Relaxed structures from a DFT study of CH3CHCH adsorbed on Al/Cu-terminated θ-CuAl2(101)

They can include metastable forms and reference structures, such as a clean host or a free molecule. Learned potentials proposed many of the starting structures, and made any amorphous part.

A slab (Al48C3Cu24H5), relaxed in rev-vdW-DF2 with the first 30 atoms held:
80
Lattice="12.0884 0 0 -3.0221 11.6434 0 0 0 22.5" pbc="T T F"
Al 3.979 2.763 6
Al 10.023 2.763 6
Al 0.957 6.644 6
Al 7.001 6.644 6
Al -2.065 10.525 6
Al 3.979 10.525 6
Cu 0 1.254 6.348
Cu 6.044 1.254 6.348
Cu 3.022 5.135 6.348
Cu 9.066 5.135 6.348
Cu 0 9.016 6.348
Cu 6.044 9.016 6.348
Al 0.957 3.626 6.696
Al 7.001 3.626 6.696
Al 3.979 7.507 6.696
Al 10.023 7.507 6.696
Al 0.957 11.388 6.696
Al 7.001 11.388 6.696
Al 2.065 1.235 7.896
Al 8.11 1.235 7.896
Al -0.957 5.116 7.896
Al 5.088 5.116 7.896
Al 2.065 8.997 7.896
Al 8.11 8.997 7.896
Cu 3.022 3.607 8.244
Cu 9.066 3.607 8.244
Cu 0 7.488 8.244
Cu 6.044 7.488 8.244
Cu 3.022 11.369 8.244
Cu 9.066 11.369 8.244
Al 5.086 2.091 8.592
Al 11.118 2.074 8.592
Al 2.061 5.962 8.615
Al 8.069 5.954 8.587
Al -0.978 9.838 8.595
Al 5.081 9.853 8.596
Al 3.984 7.487 9.729
Al 0.96 11.336 9.749
Al 0.967 3.559 9.763
Al 7.006 3.572 9.816
Al 10.029 7.438 9.752
Al 7.024 11.322 9.761
Cu 3.006 2.047 10.146
Cu 9.058 2.028 10.137
Cu -0.011 5.923 10.147
Cu 3.001 9.818 10.124
Cu 9.047 9.794 10.145
Cu 6.005 5.922 10.188
Al 0.955 0.49 10.506
Al 7.048 0.467 10.48
Al 10.063 4.343 10.5
Al 4.001 4.38 10.503
Al 6.989 8.242 10.523
Al 0.936 8.285 10.487
Al 5.079 1.956 11.575
Al 8.114 5.866 11.558
Al 11.078 1.984 11.657
Al 2.017 5.906 11.666
Al 5.003 9.724 11.698
Al -1.017 9.769 11.663
Cu 3.039 0.439 12.03
Cu 9.104 0.377 12.032
Cu 0.031 4.306 12.038
Cu 2.955 8.245 12.006
Cu 9.094 8.174 12.032
Cu 6.103 4.26 12.141
Al 1.634 2.49 12.347
Al -1.341 6.4 12.344
Al 4.666 6.604 12.287
Al 1.653 10.318 12.346
Al 7.752 2.439 12.35
Al 7.702 10.236 12.352
C 5.518 5.599 13.759
H 4.083 4.022 13.872
C 5.05 4.397 14.238
H 6.419 5.997 14.252
H 5.649 2.554 15.196
C 5.63 3.637 15.391
H 6.649 3.973 15.629
H 4.997 3.786 16.283

A slab (Al48C3Cu24H5), relaxed in rev-vdW-DF2 with the first 30 atoms held:
80
Lattice="12.0884 0 0 -3.0221 11.6434 0 0 0 22.5" pbc="T T F"
Al 3.979 2.763 6
Al 10.023 2.763 6
Al 0.957 6.644 6
Al 7.001 6.644 6
Al -2.065 10.525 6
Al 3.979 10.525 6
Cu 0 1.254 6.348
Cu 6.044 1.254 6.348
Cu 3.022 5.135 6.348
Cu 9.066 5.135 6.348
Cu 0 9.016 6.348
Cu 6.044 9.016 6.348
Al 0.957 3.626 6.696
Al 7.001 3.626 6.696
Al 3.979 7.507 6.696
Al 10.023 7.507 6.696
Al 0.957 11.388 6.696
Al 7.001 11.388 6.696
Al 2.065 1.235 7.896
Al 8.11 1.235 7.896
Al -0.957 5.116 7.896
Al 5.088 5.116 7.896
Al 2.065 8.997 7.896
Al 8.11 8.997 7.896
Cu 3.022 3.607 8.244
Cu 9.066 3.607 8.244
Cu 0 7.488 8.244
Cu 6.044 7.488 8.244
Cu 3.022 11.369 8.244
Cu 9.066 11.369 8.244
Al 5.077 2.092 8.59
Al 11.114 2.079 8.591
Al 2.07 5.973 8.597
Al 8.095 5.954 8.591
Al -0.958 9.847 8.609
Al 5.042 9.835 8.577
Al 0.966 3.569 9.749
Al 7.006 11.32 9.742
Al 0.969 11.365 9.735
Al 7.024 3.556 9.76
Al 10.036 7.436 9.759
Al 3.995 7.453 9.818
Cu 9.051 2.032 10.142
Cu 3.004 2.05 10.129
Cu -0.009 5.921 10.143
Cu 6.037 5.903 10.137
Cu 9.053 9.799 10.139
Cu 2.981 9.808 10.197
Al 0.947 0.512 10.485
Al 6.985 0.483 10.525
Al 4.016 4.348 10.48
Al 10.027 4.369 10.505
Al 0.99 8.239 10.504
Al 7.05 8.211 10.496
Al 5.116 9.761 11.497
Al 2.048 5.84 11.614
Al -1.022 9.767 11.64
Al 5.008 1.964 11.694
Al 11.08 2 11.652
Al 8.06 5.857 11.657
Cu 9.102 0.413 12.026
Cu 2.976 0.462 12.005
Cu 0.019 4.31 12.029
Cu 6.086 4.256 12.031
Cu 9.095 8.176 12.034
Cu 3.114 8.147 12.139
Al 1.655 2.537 12.342
Al 7.701 2.468 12.348
Al -1.371 6.376 12.345
Al 7.725 10.27 12.337
Al 1.582 10.363 12.291
Al 4.707 6.284 12.355
C 2.173 9.215 13.795
H 4.171 9.919 14.052
H 1.42 8.555 14.255
C 3.407 9.201 14.386
H 4.77 7.89 15.421
C 3.796 8.381 15.575
H 3.043 7.615 15.804
H 3.911 9.036 16.456

A slab (Al48C3Cu24H5), relaxed in rev-vdW-DF2 with the first 30 atoms held:
80
Lattice="12.0884 0 0 -3.0221 11.6434 0 0 0 22.5" pbc="T T F"
Al 3.979 2.763 6
Al 10.023 2.763 6
Al 0.957 6.644 6
Al 7.001 6.644 6
Al -2.065 10.525 6
Al 3.979 10.525 6
Cu 0 1.254 6.348
Cu 6.044 1.254 6.348
Cu 3.022 5.135 6.348
Cu 9.066 5.135 6.348
Cu 0 9.016 6.348
Cu 6.044 9.016 6.348
Al 0.957 3.626 6.696
Al 7.001 3.626 6.696
Al 3.979 7.507 6.696
Al 10.023 7.507 6.696
Al 0.957 11.388 6.696
Al 7.001 11.388 6.696
Al 2.065 1.235 7.896
Al 8.11 1.235 7.896
Al -0.957 5.116 7.896
Al 5.088 5.116 7.896
Al 2.065 8.997 7.896
Al 8.11 8.997 7.896
Cu 3.022 3.607 8.244
Cu 9.066 3.607 8.244
Cu 0 7.488 8.244
Cu 6.044 7.488 8.244
Cu 3.022 11.369 8.244
Cu 9.066 11.369 8.244
Al 5.077 2.092 8.59
Al 11.114 2.079 8.591
Al 2.07 5.973 8.597
Al 8.095 5.954 8.591
Al -0.959 9.847 8.609
Al 5.042 9.835 8.577
Al 0.966 3.569 9.749
Al 7.006 11.32 9.743
Al 0.969 11.365 9.734
Al 7.023 3.557 9.76
Al 10.036 7.436 9.759
Al 3.995 7.452 9.818
Cu 9.051 2.032 10.142
Cu 3.004 2.05 10.129
Cu -0.009 5.921 10.143
Cu 6.037 5.904 10.137
Cu 9.053 9.799 10.14
Cu 2.981 9.807 10.197
Al 0.947 0.512 10.486
Al 6.986 0.483 10.525
Al 4.017 4.348 10.479
Al 10.028 4.369 10.505
Al 0.989 8.239 10.504
Al 7.049 8.212 10.497
Al 5.114 9.761 11.501
Al 2.048 5.839 11.614
Al -1.021 9.767 11.64
Al 5.009 1.964 11.693
Al 11.08 2 11.652
Al 8.06 5.858 11.657
Cu 9.102 0.413 12.027
Cu 2.977 0.462 12.005
Cu 0.019 4.31 12.029
Cu 6.086 4.256 12.031
Cu 9.094 8.176 12.034
Cu 3.111 8.145 12.139
Al 1.655 2.536 12.342
Al 7.7 2.468 12.348
Al -1.371 6.376 12.344
Al 7.724 10.27 12.337
Al 1.586 10.365 12.29
Al 4.707 6.285 12.355
C 2.163 9.209 13.794
H 4.164 9.896 14.071
H 1.401 8.552 14.244
C 3.392 9.182 14.395
H 4.734 7.853 15.432
C 3.763 8.353 15.582
H 3.002 7.591 15.8
H 3.878 9.001 16.467

A slab (Al48C3Cu24H5), relaxed in rev-vdW-DF2 with the first 30 atoms held:
80
Lattice="12.0884 0 0 -3.0221 11.6434 0 0 0 22.5" pbc="T T F"
Al 3.979 2.763 6
Al 10.023 2.763 6
Al 0.957 6.644 6
Al 7.001 6.644 6
Al -2.065 10.525 6
Al 3.979 10.525 6
Cu 0 1.254 6.348
Cu 6.044 1.254 6.348
Cu 3.022 5.135 6.348
Cu 9.066 5.135 6.348
Cu 0 9.016 6.348
Cu 6.044 9.016 6.348
Al 0.957 3.626 6.696
Al 7.001 3.626 6.696
Al 3.979 7.507 6.696
Al 10.023 7.507 6.696
Al 0.957 11.388 6.696
Al 7.001 11.388 6.696
Al 2.065 1.235 7.896
Al 8.11 1.235 7.896
Al -0.957 5.116 7.896
Al 5.088 5.116 7.896
Al 2.065 8.997 7.896
Al 8.11 8.997 7.896
Cu 3.022 3.607 8.244
Cu 9.066 3.607 8.244
Cu 0 7.488 8.244
Cu 6.044 7.488 8.244
Cu 3.022 11.369 8.244
Cu 9.066 11.369 8.244
Al 5.077 2.091 8.591
Al 11.111 2.077 8.589
Al 2.069 5.977 8.596
Al 8.095 5.953 8.587
Al -0.954 9.848 8.618
Al 5.046 9.837 8.572
Al 0.96 3.575 9.743
Al 7.007 11.32 9.744
Al 0.973 11.371 9.741
Al 7.025 3.555 9.763
Al 10.034 7.44 9.758
Al 3.996 7.455 9.826
Cu 9.048 2.031 10.142
Cu 2.999 2.056 10.125
Cu -0.015 5.931 10.149
Cu 6.037 5.903 10.136
Cu 9.056 9.802 10.141
Cu 2.983 9.802 10.194
Al 0.935 0.522 10.484
Al 6.989 0.485 10.517
Al 4.024 4.344 10.478
Al 10.019 4.365 10.497
Al 7.055 8.21 10.498
Al 0.989 8.252 10.518
Al 5.127 9.768 11.495
Al 2.059 5.843 11.574
Al 5.003 1.962 11.694
Al 11.073 2.007 11.66
Al 8.049 5.853 11.656
Al -1.021 9.787 11.662
Cu 9.103 0.415 12.028
Cu 2.952 0.485 12.007
Cu 0.015 4.315 12.022
Cu 6.085 4.25 12.032
Cu 9.1 8.181 12.037
Cu 3.133 8.158 12.156
Al 1.652 2.556 12.341
Al -1.417 6.341 12.335
Al 7.731 10.277 12.341
Al 1.58 10.431 12.301
Al 7.7 2.465 12.355
Al 4.709 6.278 12.365
C 2.713 9.633 13.709
H 0.493 8.049 13.933
H 3.666 10.161 13.875
C 2.55 8.486 14.448
H 1.387 6.658 14.621
C 1.263 7.751 14.661
H 3.376 8.167 15.1
H 0.88 7.99 15.67

A slab (Al48C3Cu24H5), relaxed in rev-vdW-DF2 with the first 30 atoms held:
80
Lattice="12.0884 0 0 -3.0221 11.6434 0 0 0 22.5" pbc="T T F"
Al 3.979 2.763 6
Al 10.023 2.763 6
Al 0.957 6.644 6
Al 7.001 6.644 6
Al -2.065 10.525 6
Al 3.979 10.525 6
Cu 0 1.254 6.348
Cu 6.044 1.254 6.348
Cu 3.022 5.135 6.348
Cu 9.066 5.135 6.348
Cu 0 9.016 6.348
Cu 6.044 9.016 6.348
Al 0.957 3.626 6.696
Al 7.001 3.626 6.696
Al 3.979 7.507 6.696
Al 10.023 7.507 6.696
Al 0.957 11.388 6.696
Al 7.001 11.388 6.696
Al 2.065 1.235 7.896
Al 8.11 1.235 7.896
Al -0.957 5.116 7.896
Al 5.088 5.116 7.896
Al 2.065 8.997 7.896
Al 8.11 8.997 7.896
Cu 3.022 3.607 8.244
Cu 9.066 3.607 8.244
Cu 0 7.488 8.244
Cu 6.044 7.488 8.244
Cu 3.022 11.369 8.244
Cu 9.066 11.369 8.244
Al 5.068 2.089 8.56
Al 11.102 2.078 8.573
Al 2.037 5.946 8.575
Al 8.089 5.97 8.587
Al 5.055 9.838 8.596
Al -0.956 9.866 8.585
Al 0.944 3.562 9.726
Al 7.016 3.573 9.743
Al 3.995 7.428 9.725
Al 7.004 11.325 9.749
Al 10.037 7.447 9.757
Al 0.974 11.351 9.799
Cu 9.06 2.038 10.146
Cu -0.023 5.903 10.147
Cu 6.034 5.921 10.136
Cu 9.029 9.804 10.13
Cu 3.006 2.043 10.165
Cu 2.998 9.803 10.176
Al 0.985 0.489 10.531
Al 7.029 0.47 10.508
Al 3.98 4.396 10.486
Al 10.014 4.375 10.501
Al 1.024 8.147 10.469
Al 7 8.252 10.502
Al 5.119 2.076 11.485
Al -1.019 9.711 11.511
Al 11.098 1.993 11.636
Al 2.009 5.811 11.682
Al 8.055 5.883 11.655
Al 5.036 9.736 11.661
Cu 9.092 0.414 12.028
Cu -0.032 4.314 12.041
Cu 6.091 4.317 12.028
Cu 3.083 8.092 11.983
Cu 9.076 8.183 12.024
Cu 3.065 0.515 12.113
Al 7.727 2.521 12.325
Al 1.669 2.622 12.284
Al 1.602 10.045 12.265
Al 7.693 10.257 12.339
Al -1.389 6.384 12.352
Al 4.708 6.357 12.356
C 1.312 11.394 13.678
H 5.192 0.391 13.939
H -0.704 10.968 14.276
C 3.168 0.015 14.368
H 3.816 1.82 15.37
C 3.048 1.038 15.459
H 2.057 1.513 15.469
H 3.175 0.544 16.438
